Simulation summary

We ran r2SCAN on ordered Zr₀.₅Ti₀.₅ (P-6m2) and found that its calculated bandgap is 0.00 eV.

We ran HSE06 on InNbMoTe4 (Pbcm) and found that its net magnetization is 0.00 μB/atom.

We ran r2SCAN on SnZrO₄ (Pca2₁) and found that its aa component of the lattice thermal conductivity tensor at room temperature (BTE with r2SCAN force constants) is 7.74 W/mK, its lattice thermal conductivity along the b axis at room temperature (BTE, r2SCAN) is 10.05 W/mK, its c-axis phonon thermal conductivity κ_ph at room temperature (Boltzmann transport equation, r²SCAN meta-GGA) is 10.25 W/mK, its phonon mean-free-path at a normalised accumulated thermal conductivity of 0.5 at room temperature (Peierls–Boltzmann equation, r²SCAN) is 47.6 nm, its κ_L (avg., isotopically pure, 300 K, r2SCAN-BTE) is 9.51 W/mK and its 4ph scattering rate Γ_4ph normalised by the total rate for heat-carrying modes at room temperature (BTE with r2SCAN force constants) is 2.8 %.

We ran an optimally tuned hybrid (PBE-based, with a spin-orbit correction) on Ca10Se3F16 (Pmm2) and found that its min. direct gap minus E_g (optimally tuned hybrid DFT) is 0.04 eV.

When Gd2MoO6 (C2/c) is calculated with derived from displacements and Berry phases for the dielectric response (r²SCAN), the mean infrared-active phonon frequency is 160 cm⁻¹.

We ran Meep, on r²SCAN on BiSnAg₆ (Pmm2) and found that its wire-grid extinction ratio (ER) at λ = 193 nm is 7.4 dB and its 193 nm transmittance as a wire-grid polarizer is 21 %.

When Mo₄Ga₃Se₁₁ (P321) is calculated with r²SCAN+rVV10, the calculated smallest direct band-gap energy E_g,dir is 1.49 eV.

We ran HSE06 on GaMgON (Pca2₁) and found that its net magnetization is 0.00 μB/atom.

We ran r²SCAN+rVV10, from the Fermi surface on MgSb₂ (Immm) and found that its mean plasma frequency is 5.41 eV.

When TaMg₂N₃ (Cmc2₁) is calculated with r2SCAN, the mass density is 5.70 g/cm^3, the energy above the lowest-energy combination of other phases is 53 meV atom⁻¹ and the cohesive energy is 5.56 eV per atom.

We ran r2SCAN on Hf6N5 (C2/m) and found that its width of the energy window where the principal components of Re ε differ in sign is 0.00 eV, its chroma C* is 4, its L* colour parameter is 86, its CIELAB a* is -2, its CIELAB yellow-blue coordinate b* is 3 and its minimum plasma energy over polarizations is 3.54 eV.

We ran r2SCAN on PtMgGe (F-43m) and found that its width of the energy window where the principal components of Re ε differ in sign is 0.00 eV, its chroma C* is 35, its L* colour parameter is 90, its CIELAB a* is -6, its CIELAB yellow-blue coordinate b* is 35 and its minimum plasma energy over polarizations is 7.29 eV.

When the In₃Ac (211) surface (Pm-3m) is calculated with PBEsol, the E_vac − E_F is 3.48 eV.

When ZnCaSi₇P₂ (R3m) is calculated with HSE06, the V/N is 20.3 Å³/atom.

When ZnMgSi₂As₄ (I-4) is calculated with HSE06, the calculated smallest direct band-gap energy E_g,dir is 1.81 eV.

We ran r2SCAN on the TaIrK₂O₆ (211) surface (Fm-3m) and found that its E_vac − E_F is 4.99 eV.